Simulation summary

At the r²SCAN level, YPdSn (P-62m) shows a 4d orbital population per Y atom (occupied states) of 2.1, a band center ε_4d − E_F of occupied Y states of -2.18 eV, a 4d orbital population per Pd atom (occupied states) of 9.3, a band center ε_4d − E_F of occupied Pd states of -3.00 eV, a 5s orbital population per Sn atom (occupied states) of 1.3 and a band center ε_5s − E_F of occupied Sn states of -7.77 eV.
According to r²SCAN, La₅NiAu₂ (Pbam, no. 55) has a 5d orbital population per Au atom (occupied states) of 9.5 and a band center ε_5d − E_F of occupied Au states of -4.93 eV.
According to r²SCAN+rVV10, Sb(SO₄)F₃ (P2₁2₁2₁, no. 19) has a 2p orbital population per O atom (occupied states) of 4.8, an occupied O 2p band center relative to the valence band maximum of -2.74 eV, a 2p orbital population per F atom (occupied states) of 5.5 and an occupied F 2p band center relative to the valence band maximum of -2.40 eV.
At the r²SCAN level, PbSi₇P₁₀ (P1, no. 1) shows a 6s orbital population per Pb atom (occupied states) of 1.9, an occupied Pb 6s band center relative to the valence band maximum of -6.98 eV, a 6p orbital population per Pb atom (occupied states) of 1.7, an occupied Pb 6p band center relative to the valence band maximum of -2.41 eV, a 3p orbital population per Si atom (occupied states) of 2.5 and a 3p orbital population per P atom (occupied states) of 3.7.
At the r²SCAN+U+rVV10 level, Ag₂MnSnCl₆ (R3̄, no. 148) shows a 5p orbital population per Sn atom (occupied states) of 1.3, a 3p orbital population per Cl atom (occupied states) of 5.6 and an occupied Cl 3p band center relative to the valence band maximum of -3.00 eV.
According to r²SCAN, SrMgAg₂Ga (Imm2, no. 44) has a 4d orbital population per Ag atom (occupied states) of 9.9, a band center ε_4d − E_F of occupied Ag states of -5.09 eV, a 4s orbital population per Ga atom (occupied states) of 1.6, a band center ε_4s − E_F of occupied Ga states of -6.21 eV, a 4p orbital population per Ga atom (occupied states) of 3.1 and a band center ε_4p − E_F of occupied Ga states of -1.93 eV.
At the r²SCAN level, In₃GaF₆ (Fmmm, no. 69) shows a 5s orbital population per In atom (occupied states) of 1.7, an occupied In 5s band center relative to the valence band maximum of -2.02 eV, a 5p orbital population per In atom (occupied states) of 0.5, an occupied In 5p band center relative to the valence band maximum of -3.88 eV, a 4s orbital population per Ga atom (occupied states) of 0.4 and an occupied Ga 4s band center relative to the valence band maximum of -7.58 eV.
According to r²SCAN, SbP₃O₉ (C222₁, no. 20) has a 2p orbital population per O atom (occupied states) of 5.0 and an occupied O 2p band center relative to the valence band maximum of -3.33 eV.
At the r²SCAN level, ScCo₂ (P6₃/mmc, no. 194) shows a 3d orbital population per Sc atom (occupied states) of 2.0, a band center ε_3d − E_F of occupied Sc states of -2.25 eV, a 3d orbital population per Co atom (occupied states) of 7.8 and a band center ε_3d − E_F of occupied Co states of -2.65 eV.
According to r²SCAN, Y₃Mg₃RhAl₂ (P6̄2m, no. 189) has a 4d orbital population per Y atom (occupied states) of 2.2, a band center ε_4d − E_F of occupied Y states of -1.44 eV, a 4d orbital population per Rh atom (occupied states) of 8.8, a band center ε_4d − E_F of occupied Rh states of -1.95 eV, a 3p orbital population per Al atom (occupied states) of 2.9 and a band center ε_3p − E_F of occupied Al states of -1.41 eV.
At the r²SCAN level, Sc2Pd3Al (P-3m1) shows a 3d orbital population per Sc atom (occupied states) of 1.7, a band center ε_3d − E_F of occupied Sc states of -2.66 eV, a 4d orbital population per Pd atom (occupied states) of 9.3, a band center ε_4d − E_F of occupied Pd states of -3.73 eV, a 3p orbital population per Al atom (occupied states) of 2.5 and a band center ε_3p − E_F of occupied Al states of -3.09 eV.
According to r²SCAN+rVV10, Ta₅S₈ (P312, no. 149) has a 5d orbital population per Ta atom (occupied states) of 4.0, a 3p orbital population per S atom (occupied states) of 4.4 and a band center ε_3p − E_F of occupied S states of -4.51 eV.
According to r²SCAN, La3AuGa3Ge2 (P-62m) has a 5d orbital population per La atom (occupied states) of 2.2, a band center ε_5d − E_F of occupied La states of -2.54 eV, a 4f orbital population per La atom (occupied states) of 0.2, a band center ε_4f − E_F of occupied La states of -1.89 eV, a 5d orbital population per Au atom (occupied states) of 9.4 and a band center ε_5d − E_F of occupied Au states of -5.43 eV.
At the r²SCAN level, SrMg₃TiN₄ (Cm, no. 8) shows a 3d orbital population per Ti atom (occupied states) of 2.3, an occupied Ti 3d band center relative to the valence band maximum of -2.50 eV, a 2p orbital population per N atom (occupied states) of 4.7 and an occupied N 2p band center relative to the valence band maximum of -1.82 eV.
At the r²SCAN+rVV10 level, BaAg₂GeTe₃S (P1, no. 1) shows a 4p orbital population per Ge atom (occupied states) of 2.4, a 5s orbital population per Te atom (occupied states) of 1.8, an occupied Te 5s band center relative to the valence band maximum of -11.32 eV, a 5p orbital population per Te atom (occupied states) of 4.7, an occupied Te 5p band center relative to the valence band maximum of -2.77 eV and a 3p orbital population per S atom (occupied states) of 4.9.
According to r²SCAN, La₃Pt₄In₇ (C2/m, no. 12) has a 5s orbital population per In atom (occupied states) of 1.1, a band center ε_5s − E_F of occupied In states of -5.84 eV, a 5p orbital population per In atom (occupied states) of 2.0 and a band center ε_5p − E_F of occupied In states of -3.05 eV.